First-principles data

Within one-shot HSE06 on r2SCAN+rVV10 orbitals and geometries, a free-standing (010) slab of nonpolar orthorhombic (Pbcn) ZrO2 with 6 cation layers (2 adsorbed H2O per face per 26 Å² surface unit cell, indices based on a 5.0 × 5.6 × 5.2 Å unit cell) (remark: not checked against measurements; the Pbcn crystal isn't quite a minimum; it may have no barrier to the lower form; only metastable) is found to have an energy relative to the bulk monoclinic (P21/c) phase and free H2O at 0 K of 112.5 meV per cation.